DFT results

formula	space group	theory	remark	mean atomic volume [A^3/atom]
Mg2Cd3SeTe4	R3m	r2SCAN	-	33
Mn3Fe4	R3m	MEAM (force field)	not the ground state	12
monoclinic K$_2$PdCdHgCl$_8$	No. 8	MACE-MPA-0 (machine-learned potential)	-	29
Sc12Ir2Te3Se	P-6	PET-OMAD-S (machine-learned potential)	-	21